Computed values

BaRhPdSb2 (barium rhodium palladium antimonide) (P4/nmm), (100) slab, film thickness 4.7 Å | HISS (remark: doubtful: it includes the strain energy of another functional's geometry) | surface formation energy: 0.66 J/m^2